DFT results

At the r2SCAN+rVV10 level, a C atom (in C5H8O2; bonded to H and 2 C) of reacted acetylacetone (enol) (turned into C6H11O2 (with CH3 from the slab, on Si)) on (101)-oriented α-cristobalite SiO2 with surface concentrations of 2.4 × 10¹⁴ OSi(CH3)3/cm² and 2.4 × 10¹⁴ OH/cm² (coverage 0.61 per nm²) (remark: one of several forms of this termination; other products may be lower) shows an internuclear distance of the carbon-hydrogen bond of 1.08 Å, a min. C-C bond distance of 1.34 Å, a C-C bond length (max) of 1.51 Å and a height above the topmost non-hydrogen atom of the adsorbate-free surface of -0.4 Å.

At the HISS level, a Ga vacancy near the interface of Al2O3 on GaN(0001) (6.1 Å into the GaN from interface 1, the Ga face, (0001), of GaN against Al2O3, at a site bonded to 4 N) (remark: one site in one model; a metastable level in HSE06; the defect moves or rebonds away from this site; not converged with the cell's size; a broken-symmetry spin state; the same calculation in HSE06 missed its lab check) shows a (+2/+1) charge transition level above the VBM of GaN of 1.23 eV.

According to DD-PBE0 + transition-state theory with r2SCAN prefactors, oxygen vacancy (V_O) in amorphous indium gallium zinc oxide with In:Ga:Zn = 1:1:2 (162-atom sample no. 5) (remark: a learned potential made the glass; not checked against measurements) has an activation energy of diffusion for the defect in the +2 charge state, 100–400 °C of 1.27 eV and a log D_0 (base 10, D_0 in cm²/s) from the Arrhenius relation D = D_0 exp(-E_a/kT), q = +2, 100 to 400 °C of -1.6.

At the r2SCAN level, the Σ5 (310)[001] symmetric tilt grain boundary in bcc Mo (pulled along its normal at 0 K with the lateral lattice held, 26-site bicrystal 3.2 Å across at its narrowest with boundaries 13 Å apart) (remark: not checked against measurements) shows a change in the ideal tensile strength from the perfect crystal's (that being pulled the same way in its smallest cell) of -18.3 %.

According to a collision-limit estimate on PBE0-D3(BJ), the gas-phase reaction NbOCl3 → NbOCl2 + Cl (remark: not checked against measurements) has a maximum possible log10 k∞ at 200 °C, k∞ in s⁻¹ of -30.4, a maximum possible log10 k∞ at 300 °C, k∞ in s⁻¹ of -22.0 and a maximum possible log10 k∞ at 400 °C, k∞ in s⁻¹ of -16.1.

At the ωB97X-D3(BJ) level, gaseous AlCl3(C2H4)⁻ (doublet, anion of: trichloro(ethylene)aluminium) shows a ZPVE of 1.500 eV.

At the r2SCAN+rVV10 level, the band of the bend of OH bonded to two Al (the 4th highest in wavenumber of 4 such; one mode per cell) at the reacting site before the step O-H* + SiMe3Cl → O-SiMe3* + HCl on hydroxylated α-Al2O3(0001) slab bearing 15.3 bridging OH per square nanometer of surface (1.4 nm² cell) (remark: not checked against measurements; less sure, as it couples to atoms that were held) shows an IR intensity per cell from the dynamic dipole normal to the surface of 3.6 km/mol.

At the RPBE ΔSCF on r2SCAN+rVV10 geometries level, a surface W atom (bonded to 10 W, and to N of the adsorbate; 0.1 Å above the adsorbate-free surface's top heavy atom; one of 2 alike) beside intact adsorbed N2H4 on uncovered (110) face of tungsten (coverage 0.88 per nm²) (remark: its lab check passed, but had no case like this) shows a W 4f7/2 binding energy (referenced to the Fermi level, calibrated to one measured line) of 31.26 eV and a W 4f7/2 binding energy shift relative to the substrate peak of -0.13 eV.

According to rev-vdW-DF2//r2SCAN+rVV10, EtSH adsorbed on Si(111), with one Cl on each top Si atom (coverage 0.87 per nm², intact) (remark: not checked against measurements) has an energy of adsorption, negative when adsorption is favorable of -0.25 eV.

According to r2SCAN+rVV10, polar orthorhombic (Pca21) Hf0.5Zr0.5O2 with Ce on 12.5% of the cation sites (stress-free, one quasi-random Hf14Zr14Ce4O64 cell, uniform polarization reversal with the polar and spacer layers swapping roles) (remark: the band's highest image may be no saddle; another path to the same state is lower) has an average volume per cation in the transition-state structure of 37.43 Å^3 and a calculated electronic band gap (at the transition state) of 2.45 eV.

According to PBEsol, C in Fd-3m, no. 227 (in compression along [111], other stresses relaxed) has a true stress in compression at 12% strain of 196.5 GPa, a true stress in compression at 14% strain of 239.1 GPa, a true stress in compression at 16% strain of 284.3 GPa, a true stress in compression at 18% strain of 331.9 GPa, a true stress in compression at 20% strain of 381.3 GPa and a true stress in compression at 22% strain of 431.3 GPa.

According to r2SCAN+rVV10, a free-standing (112) film of 16 cation layers cut from tetragonal (P42/nmc) ZrO2 (indexed on a 3.6 × 3.6 × 5.2 Å cell, bare) (remark: not checked against measurements) has an interlayer spacing between cation layers 1 and 2 (numbered from the surface, averaged over both faces) of 1.524 Å, an interlayer spacing between cation layers 2 and 3 (numbered from the surface, averaged over both faces) of 1.996 Å, an interlayer spacing between cation layers 3 and 4 (numbered from the surface, averaged over both faces) of 1.789 Å, an interlayer spacing between cation layers 4 and 5 (numbered from the surface, averaged over both faces) of 1.825 Å, an interlayer spacing between cation layers 5 and 6 (numbered from the surface, averaged over both faces) of 1.820 Å and an interlayer spacing between cation layers 6 and 7 (numbered from the surface, averaged over both faces) of 1.819 Å.

According to r2SCAN, Ag at the Σ5 (310)[001] symmetric tilt grain boundary in fcc Cu (substituting for Cu, 4.95 solute atoms per nm²) has a shortest silver-copper distance of 2.64 Å, a net atomic charge of the Ag solute from Bader analysis of -0.03 e and a normal expansion relative to the clean grain boundary of 0.15 Å.

At the PBEsol level, TiO2 in its rutile form ((110) film strained 50% of the way to the lattice of WO2, space group Imma, the ideal rutile cell's axes a ≤ b) (remark: the same calculation in PBEsol on the r2SCAN+rVV10 structure missed its lab check) shows an optical relative permittivity parallel to a of 6.70, a b-axis optical permittivity of 6.70 and a c-axis electronic dielectric constant of 8.46.

At the ωB97M-V//PBE0-D3(BJ) in PySCF level, the gas-phase reaction Al(CH3CH(CH2)CH3)2Cl → Al(CH3CH(CH2)CH3)Cl + CH3CH(CH2)CH3 (remark: not checked against measurements) shows a ΔH_rxn at 298 K of 338.6 kJ mol⁻¹.

According to r2SCAN+rVV10//rev-vdW-DF2, an atomic fluorine overlayer on the Si/Ti-terminated (131) surface of C54-phase TiSi2 (a < b < c setting) (1.11 nm² cell) (remark: not checked against measurements; the surface itself rearranges; at best metastable in rev-vdW-DF2; may be far too high, as forms that rebuild the surface were set aside) has an average formation energy per adsorbate with respect to F2 gas, 18.1 adsorbates/nm² of -3.82 eV.

At the DD-PBE0 on HSE06 geometries level, Fe on Si's site in beta-Si3N4 in P63/m (charge +1, spin 5/2, about Cs symmetry, nucleus: Fe with 4 N at 1.84 to 2.00 Å, part of the defect and with the most spin) (remark: transition-metal guests' couplings missed their lab check; a state with opposed spins is lower; not HSE06's ground state; the orbital term is left out, and may be large) shows an A_iso(⁵⁷Fe) of -10.9 MHz and an iron-57 axial hyperfine constant (A∥ − A_iso)/2 of -1.64 MHz.

At the rev-vdW-DF2 level, Ir(CH3C(O)CC(CH3)O) adsorbed on Ir(111) shows a minimum Ir-Ir bond length between adsorbate and surface of 2.40 Å, a shortest C–Ir bond length between adsorbate and surface of 2.11 Å, a shortest O–Ir bond length between adsorbate and surface of 2.08 Å, a maximum C-C bond length within the adsorbate of 1.52 Å, an intramolecular Ir–O bond length of the adsorbed species of 1.90 Å and a maximum C-O bond length within the adsorbate of 1.42 Å.

At the LC-ωPBE-D3(BJ)/SMD//B3LYP-D4 level, the aqueous SiF3-OSiH3 + H2PO4⁻ reaction (Si–O cleavage, SiO2 cluster model) (3 further explicit waters, etchant at 1 mol/L, an alternative to the lowest path found, associative path) (remark: this method missed its lab check) shows a Gibbs energy of activation at 25 °C taken as the largest increase from the reactants or any preceding minimum of 35.1 kJ mol⁻¹.

At the LDA level, Hf-alloyed SrTiO3 perovskite with 1 Hf on the Ti sublattice per 4 formula units ((001) film at +1% biaxial strain, space group P1, pseudocubic axes a ≤ b) (remark: not checked against measurements; for one orientation of the dopants) shows a unit cell parameter a of 3.942 Å, a cell length b of 3.942 Å, a cell length c of 3.888 Å, a volume per f.u. of 60.41 Å^3, a mean octahedron–anion–octahedron bond angle of 164.9 degrees and a maximum lattice angle deviation from 90° of 0.2 degrees.

At the CCSD(T)//ωB97X-D3(BJ) level, the gas-phase ion-pair formation e⁻ + tBuSH → (CH3)2CSH⁺ + CH3⁻ + e⁻ (parent molecule: tert-butanethiol) (remark: not checked against measurements) shows a thermodynamic threshold (T = 0 K) of 9.96 eV.

According to ωB97M-V//ωB97X-D3(BJ), the gas-phase abstraction Ir(acac)(cod) + H → Ir(CH3C(O)CHC(CH2)O)(cod) + H2 (acac: acetylacetonate, cod: 1,5-cyclooctadiene) (remark: this method missed its lab check on activation energies) has an enthalpy of activation at 298 K (doublet pathway, from separated reactants) of 29.4 kJ mol⁻¹.

At the r2SCAN-D4/SMD//B3LYP-D4 with 12 explicit outer waters level, the aqueous equilibrium [Zn(H2O)6]²⁺ + C6H5N3 ⇌ [Zn(C6H5N3)(H2O)5]²⁺ + H2O (ligand, in any protonation state: benzotriazole) (remark: the same calculation in ωB97M-V/SMD missed its lab check; the method's mean absolute error on like measurements is 1.9 log units) shows a log K for binding at 25 °C of -0.6.

According to r2SCAN+rVV10, the reaction Ge-S + HF → Ge-F + H-S of one molecule with one Ge-S bond in amorphous GeS2 (at one 2.35 Å bond picked for a low transition state, with the attacked Ge bonded to 2 S, and the leaving S to 2 Ge at an angle of 83° to the bond, before the molecule comes) (remark: a learned potential made the glass) has a Bader charge on the attacked Ge atom of 0.88 e and a net Bader charge on the departing S of -0.76 e.